[PBE] clinopyroxene MgGeO3, at a pressure of 3 GPa: hole mass (harmonic mean over directions) = 2.076 m_e
[HSE03] trigonal SnGe11 (space group P3m1): calculated band gap = 0.00 eV
[r²SCAN] monoclinic Zn2Pb3S3Se2 (space group Cm), with the lattice vectors of Cd3Zn2S3Se2: mean distance to the nearest neighbour = 2.506 Å, mean distance from the Pb site to its 4 nearest neighbours = 2.960 Å
[HSE06] MoS2, freestanding sheet, in-plane strain: +1%, biaxial: ionization potential = 6.36 eV